Calculated properties

Task: estimate the PBEsol ΔSCF on r2SCAN+rVV10 geometries result for an O atom (in C11H19O2; bonded to C, and to Hf of the surface; accepting an H bond from O; one of 2 alike) of reacted 2,2,6,6-tetramethyl-3,5-heptanedione (enol) (split into C11H19O2 (on Hf) and H (on O)) on monoclinic HfO2(-111) hydroxylated to 2.3 bridged and 2.3 terminal OH groups/nm² (adsorbed at an areal density of 0.57/nm²) (remark: its lab check passed, but had no case like this; other products may be lower).
Answer: O 1s core ionization energy (relative to the vacuum level of the surface with no adsorbate, calibrated using one experimental peak) 536.72 eV and EB(O 1s) − EB(substrate O 1s) 1.37 eV